## La2HfO5 in Cmcm
DFT-r2SCAN results
lowest ω_opt(Γ) (< 0 if imaginary): 53.27 cm-1
average lattice thermal conductivity at 300 K: 5.381 W m⁻¹ K⁻¹
isotopically pure lattice thermal conductivity κ_pure at 300 K, averaged over x, y and z: 5.386 W m⁻¹ K⁻¹

## MgSnSe3 in R-3
PET-OMat-S (machine-learned potential) results
lowest ω_opt(Γ) (< 0 if imaginary): 58.45 cm-1